DFT results

TlAuSe (Pmma, orthorhombic); r²SCAN + spin-orbit coupling; spin splitting of the valence band 0.00 meV; spin-splitting coefficient α_VB 0.00 eV Å; energy separation of the spin-split conduction bands 0.00 meV; spin-splitting coefficient α for conduction electrons 0.00 eV Å
CaLaAuTe₃ (Cmcm, orthorhombic); r²SCAN + spin-orbit coupling; spin splitting of the valence band 0.00 meV; spin-splitting coefficient α_VB 0.00 eV Å; energy separation of the spin-split conduction bands 0.00 meV; spin-splitting coefficient α for conduction electrons 0.00 eV Å
AuIrS2 (P2/c); r²SCAN + spin-orbit coupling; spin splitting of the valence band 0.00 meV; spin-splitting coefficient α_VB 0.00 eV Å; energy separation of the spin-split conduction bands 0.00 meV; spin-splitting coefficient α for conduction electrons 0.00 eV Å
BaF4 (P21/m); r²SCAN + spin-orbit coupling; spin splitting of the valence band 0.00 meV; spin-splitting coefficient α_VB 0.00 eV Å; energy separation of the spin-split conduction bands 0.00 meV; spin-splitting coefficient α for conduction electrons 0.00 eV Å
Al(SO4)(OH) (C2/c); r²SCAN + spin-orbit coupling; spin splitting of the valence band 0.00 meV; spin-splitting coefficient α_VB 0.00 eV Å; energy separation of the spin-split conduction bands 0.00 meV; spin-splitting coefficient α for conduction electrons 0.00 eV Å
Y₂Se₂S (Immm, orthorhombic); r²SCAN + spin-orbit coupling; spin splitting of the valence band 0.00 meV; spin-splitting coefficient α_VB 0.00 eV Å; energy separation of the spin-split conduction bands 0.00 meV; spin-splitting coefficient α for conduction electrons 0.00 eV Å
CsRb₂Ba₂Br₇ (Imm2, orthorhombic); r²SCAN + spin-orbit coupling; spin splitting of the valence band 2 meV; energy separation of the spin-split conduction bands 0.00 meV
Ba₂LaInSe₄ (P2/m, monoclinic); r²SCAN + spin-orbit coupling; spin splitting of the valence band 0.00 meV; spin-splitting coefficient α_VB 0.00 eV Å; energy separation of the spin-split conduction bands 0.00 meV; spin-splitting coefficient α for conduction electrons 0.00 eV Å
Tl₃PbIn₃Br₈ (R-3m, rhombohedral); r²SCAN + spin-orbit coupling; spin splitting of the valence band 0.00 meV; spin-splitting coefficient α_VB 0.00 eV Å; energy separation of the spin-split conduction bands 0.00 meV; spin-splitting coefficient α for conduction electrons 0.00 eV Å
AsI₃ (R-3, rhombohedral); r²SCAN + spin-orbit coupling; spin splitting of the valence band 0.00 meV; spin-splitting coefficient α_VB 0.00 eV Å; energy separation of the spin-split conduction bands 0.00 meV; spin-splitting coefficient α for conduction electrons 0.00 eV Å
Rb2Sr(SeO4)2 (R-3m); r²SCAN + spin-orbit coupling; spin splitting of the valence band 0.00 meV; spin-splitting coefficient α_VB 0.00 eV Å; energy separation of the spin-split conduction bands 0.00 meV; spin-splitting coefficient α for conduction electrons 0.00 eV Å
Sr₃Pt₂O₆ (C2/c, monoclinic); r²SCAN + spin-orbit coupling; spin splitting of the valence band 0.00 meV; spin-splitting coefficient α_VB 0.00 eV Å; energy separation of the spin-split conduction bands 0.00 meV; spin-splitting coefficient α for conduction electrons 0.00 eV Å